DFT results

According to PET-OMat-S+D3(BJ) (machine-learned potential), the Br_Se defect in magnesium zinc selenide MgZnSe2 (#166) (1 in every 26 substituted) has an energy of substitution of -0.7 eV.
According to HSE06, a 2D sheet of SnSSe has a calculated band gap of 1.7 eV.